Task: estimate the optB88-vdW result for Ti3In (P4/mmm, no. 123).
Answer: atomic volume 18.1 Å³ per atom

Task: estimate the PBEsol+D3 result for LiIn2AsTe2 (I-4m2, no. 119).
Answer: atomic volume 30.2 Å³ per atom

Q: What does HSE give for Pt4Ag3 (I4/mmm, no. 139)?
A: The atomic volume is 16.0 Å³ per atom.

Q: What does LDA give for BaCaNb2O6 (Fm-3m, no. 225) (pressure: 7.5 GPa)?
A: The atomic volume is 12.2 Å³ per atom.